MnC2N2SeS [Cm] by rVV10 (remark: not the ground state; doubtful) → hole mass (harmonic mean over directions) 3.551 m_e
Sr6Te2S3Se [C2] by r2SCAN meta-GGA → hole mass (harmonic mean over directions) 0.512 m_e, highest zone-centre vibration of the computed cell 225.6 cm⁻¹, energy of mixing from Sr6S5Se and Sr6Te5Se in the C2/m structure 40.26 meV/atom
NaTaOCl4 [C2] by rVV10 (remark: doubtful) → hole mass (harmonic mean over directions) 1.933 m_e
RbBa2O6At [R-3] by r2SCAN+D3(BJ)-ATM → hole mass (harmonic mean over directions) 2.049 m_e